First-principles data

compound, space group, method, result
Y2ZrPd9, P4/mmm, r2SCAN, mean Bader basin volume (Y) 13.2 Å³; mean Bader basin volume (Zr) 12.5 Å³; mean Bader basin volume (Pd) 18.0 Å³
LaBePuN3, P-1, r2SCAN, mean Bader basin volume (La) 19.8 Å³; mean Bader basin volume (Be) 1.6 Å³; mean Bader basin volume (Pu) 17.5 Å³; mean Bader basin volume (N) 16.2 Å³
CaLaAgF6, P3, r2SCAN, mean Bader basin volume (Ag) 19.1 Å³; mean Bader basin volume (Ca) 11.4 Å³; mean Bader basin volume (La) 16.5 Å³; mean Bader basin volume (F) 12.8 Å³
HfZr6Al, P4/mmm, r2SCAN, mean Bader basin volume (Hf) 25.8 Å³; mean Bader basin volume (Zr) 21.0 Å³; mean Bader basin volume (Al) 24.7 Å³
ScNi6Ge6, Immm, r2SCAN, mean Bader basin volume (Sc) 10.7 Å³; mean Bader basin volume (Ni) 11.5 Å³; mean Bader basin volume (Ge) 15.4 Å³
lithium hexafluoroiridate(IV), P42/mnm, r2SCAN, mean Bader basin volume (Li) 2.9 Å³; mean Bader basin volume (Ir) 12.1 Å³; mean Bader basin volume (F) 13.3 Å³
Sr2CaSn6, C2/m, r2SCAN, mean Bader basin volume (Sr) 22.1 Å³; mean Bader basin volume (Ca) 15.3 Å³; mean Bader basin volume (Sn) 36.7 Å³
Cr3Pd12In, P4/mmm, r2SCAN, mean Bader basin volume (Cr) 10.7 Å³; mean Bader basin volume (Pd) 16.2 Å³; mean Bader basin volume (In) 14.4 Å³
ZrTi2Te, Cmcm, r2SCAN, mean Bader basin volume (Zr) 18.9 Å³; mean Bader basin volume (Ti) 15.9 Å³; mean Bader basin volume (Te) 29.1 Å³
CoIrTe6, R-3, r2SCAN, mean Bader basin volume (Co) 12.5 Å³; mean Bader basin volume (Ir) 20.3 Å³; mean Bader basin volume (Te) 26.9 Å³
half-Heusler LuNiBi, -, r2SCAN, mean Bader basin volume (Lu) 15.6 Å³; mean Bader basin volume (Ni) 17.5 Å³; mean Bader basin volume (Bi) 31.0 Å³
Cs5As2At, I4/mcm, r²SCAN+rVV10, mean Bader basin volume (Cs) 41.9 Å³; mean Bader basin volume (As) 45.7 Å³; mean Bader basin volume (At) 62.4 Å³